Calculated properties

Q: What does r²SCAN give for RbLi4Ag3Cl12 [Im-3]?
A: The saturation magnetization is 0.054 T and the spin polarization ratio at the Fermi level is 100 %.

Task: estimate the r2SCAN+U result for trigonal lithium silver manganese chloride LiAgMnCl₆ [P3̄1c, trigonal].
Answer: saturation magnetization 0.18 T

Task: estimate the r2SCAN+rVV10 result for orthorhombic ordered RuBr₀.₅Cl₂.₅ [Pmmn, orthorhombic].
Answer: saturation magnetization 0.046 T and spin polarization ratio at the Fermi level -61 %

Task: estimate the r²SCAN result for orthorhombic nickel iridium sulfide Ni₂IrS₄ [Imma, orthorhombic].
Answer: saturation magnetization 0.053 T and spin polarization ratio at the Fermi level 2 %

Task: estimate the r2SCAN+rVV10 result for tetragonal Y₈SnBi₅ intermetallic [I4̄, tetragonal].
Answer: saturation magnetization 0.14 T and spin polarization ratio at the Fermi level 93 %

Task: estimate the r2SCAN+U+rVV10 result for triclinic rubidium sodium manganese chloride RbNa₂MnCl₆ [P1, triclinic].
Answer: saturation magnetization 0.18 T

Q: What does r²SCAN give for rhombohedral LaNiPt₂ intermetallic [R3̄m, rhombohedral]?
A: The saturation magnetization is 0.073 T and the spin polarization ratio at the Fermi level is -17 %.

Task: estimate the r²SCAN result for tetragonal magnesium molybdenum cobalt boride Mg₂MoCo₅B₂ [P4/mbm, tetragonal].
Answer: saturation magnetization 0.020 T and spin polarization ratio at the Fermi level 10 %

Q: What does r²SCAN give for La3NiPt [C2/m]?
A: The saturation magnetization is 0.037 T and the spin polarization ratio at the Fermi level is -3 %.

Task: estimate the r2SCAN+rVV10 result for monoclinic Lu₂EuPo₄ [P2/m, monoclinic].
Answer: saturation magnetization 0.32 T and spin polarization ratio at the Fermi level 98 %

Q: What does r²SCAN give for monoclinic silver rhodium fluoride Ag₂RhF₆ [P2₁/c, monoclinic]?
A: The saturation magnetization is 0.083 T and the spin polarization ratio at the Fermi level is -99 %.

Task: estimate the r2SCAN+U result for MnGa4O8 [C2/m].
Answer: saturation magnetization 0.25 T